Calculated properties

gaseous TiMe (name: methyltitanium) was studied in ωB97X-D3(BJ), where its Ti Hirshfeld charge equals 0.27 e, its charge on the methyl ligand from Hirshfeld population analysis equals -0.28 e, its Hirshfeld spin population on the Ti atom equals 2.95 and its methyl Hirshfeld spin population equals 0.05. Within transition-state theory on r2SCAN-D4//PBE0-D3(BJ) with Lindemann falloff, the gas-phase reaction CH3CH(CH3)CHC(CH3)CH3 → Hdmpd + H2 (Hdmpd: 2,4-dimethyl-1,3-pentadiene) (remark: the same calculation in ωB97M-V missed its lab check on main-group rates) is found to have a log10 of the rate constant in s⁻¹ at 300 °C in 100 Pa of N$_2$ of -9.0. An O atom (neighbours Ga at 1.89 Å (which has 3 O), Ga at 1.93 Å (5 O), Ga at 1.94 Å (4 O); 3.05 Å from the defect) at an O vacancy (charge +1; the missing O was bonded to 3 Ga; nearest metals Ga at 1.8 Å, Ga at 2.5 Å, Ga at 2.7 Å, In at 3.0 Å and Ga at 3.3 Å) in amorphous In-Ga oxide (In:Ga = 1:1) was studied in HSE06 on r2SCAN geometries (remark: a learned potential made the glass; it may ionize in a larger cell; this form is never the stable one in HSE06), where its integrated s spin density within the atom's PAW sphere equals 0.008 electrons and its atomic p spin population (PAW sphere) equals 0.034 electrons. Within B2GP-PLYP-D3(BJ)//ωB97X-D3(BJ), the electron-attachment-induced cleavage of vapor-phase TeO$_2$F$_2$ into neutral TeOF$_2$ and the atomic oxygen anion (remark: not checked against measurements) is found to have a thermochemical threshold at 0 K of 0.39 eV.